r²SCAN+rVV10 run on SiH2(NHtBu)2 adsorbed on bare Co(0001), molecular adsorbate, areal density 0.68 nm⁻² (remark: at best metastable, as a reacted form is lower in r2SCAN+rVV10) finished: shortest adsorbate–surface Si–Co distance = 2.25 Å, shortest adsorbate–surface N–Co distance = 2.21 Å, shortest adsorbate–surface H–Co distance = 1.57 Å, largest Si-H bond length change, adsorbed minus free molecule = 0.259 Å, largest Si-N bond length change, adsorbed minus free molecule = 0.082 Å, largest C-N bond length change, adsorbed minus free molecule = 0.031 Å
ωB97X-D3(BJ) run on bimolecular gas-phase exchange MoO2Cl2 + Zn(C2H5)2 → MoO2(C2H5)Cl + Zn(C2H5)Cl finished: ΔS‡ (298 K, 1 bar, singlet path, vs. separated reactants) = -186.3 J/(mol K), ΔZPVE from the separated reactants to the singlet TS = 3.1 kJ mol⁻¹